First-principles data

## H2S adsorbed on α-quartz SiO2(10-10) with 7.6 vicinal silanols per nm², intact molecule, surface coverage 0.76 nm^-2
r2SCAN+rVV10 results
shortest hydrogen bond (O-H···S, from the surface's H to the acceptor): 2.24 Å
largest change in S-H bond length on adsorption: 0.005 Å

## acetic acid adsorbed on amorphous Si3N4 with 4.3 NH2 and 4.3 NH per nm², intact molecule, surface coverage 0.86 nm^-2
r2SCAN+rVV10 results
remark: one small patch, and a learned potential made the glass; the surface is metastable, as it has a lower form
shortest hydrogen bond (O-H···N, from the adsorbate's H to the acceptor): 1.56 Å
largest change in O-H bond length on adsorption: 0.078 Å
largest change in C-O bond length on adsorption: -0.036 Å
largest change in C-C bond length on adsorption: 0.009 Å